Computed values

When an O atom (bonded to 1 In and 2 Ga; 3.13 Å from the defect) at an O vacancy (charge +2; the missing O was bonded to 1 In, 1 Ga and 1 Zn; nearest metals Zn at 1.9 Å, In at 2.2 Å, Zn at 2.5 Å, Ga at 3.1 Å and Zn at 3.4 Å) in a-InGaZnO4 model prepared by cooling at 270 K/ps is calculated with r2SCAN (remark: not checked against measurements; a learned potential made the glass; includes a lasting rearrangement of the glass; without the cell's charged background, about 0.2 eV higher per unit of positive charge; with the core hole its sign may differ), the initial-state O 1s core-level shift (CLS) from the mean O binding energy in the defect-free film is -0.12 eV and the change in the atom's initial-state O 1s binding energy on introducing the defect is 0.08 eV.
We ran r2SCAN on an O atom (neighbours Ga at 1.84 Å (which has 4 O), In at 2.17 Å (6 O), In at 2.19 Å (6 O)) in amorphous indium gallium zinc oxide with an atomic ratio of In:Ga:Zn = 3:1:1 (defect-free, quenched sample 8) (remark: not checked against measurements; a learned potential made the glass) and found that its initial-state O 1s core-level shift (CLS) from the mean O binding energy in the defect-free film is 0.14 eV.
When an O atom (bonded to 4 In; 3.44 Å from the defect) at an O vacancy holding one H (charge +1; as H on metal; the missing O was bonded to 1 In and 2 Ga; nearest metals Ga at 1.9 Å, Ga at 2.5 Å, In at 2.6 Å, In at 2.9 Å and Ga at 3.6 Å) in indium gallium oxide (amorphous, 2 In per 1 Ga) is calculated with r2SCAN (remark: not checked against measurements; a learned potential made the glass; without the cell's charged background, about 0.2 eV higher per unit of positive charge; with the core hole its sign may differ), the initial-state O 1s core-level shift (CLS) from the mean O binding energy in the defect-free film is 0.22 eV and the change in the atom's initial-state O 1s binding energy on introducing the defect is -0.15 eV.
When an O atom (bonded to 4 Zn; 3.09 Å from the defect) at an O vacancy holding one H (charge +1; as H on metal; the missing O was bonded to 1 Ga and 2 Zn; nearest metals Ga at 1.8 Å, Zn at 1.9 Å, Zn at 2.4 Å, Zn at 3.3 Å and Zn at 3.6 Å) in gallium zinc oxide (amorphous, 1 Ga per 5 Zn) is calculated with r2SCAN (remark: not checked against measurements; a learned potential made the glass; without the cell's charged background, about 0.2 eV higher per unit of positive charge; with the core hole its sign may differ), the initial-state O 1s core-level shift (CLS) from the mean O binding energy in the defect-free film is 0.17 eV and the change in the atom's initial-state O 1s binding energy on introducing the defect is 0.31 eV.